{"compound": "cyclic CH2CH2CH2CH2CHCH adsorbed on the Mo(321) surface", "method": "optB88-vdW//rev-vdW-DF2", "remark": "the same calculation in rev-vdW-DF2 missed its lab check on binding energies", "harmonic free energy of adsorption at 10 Pa and 200 °C [eV]": -0.56, "harmonic free energy of adsorption at 10 Pa and 300 °C [eV]": -0.29, "harmonic free energy of adsorption at 10 Pa and 400 °C [eV]": -0.02}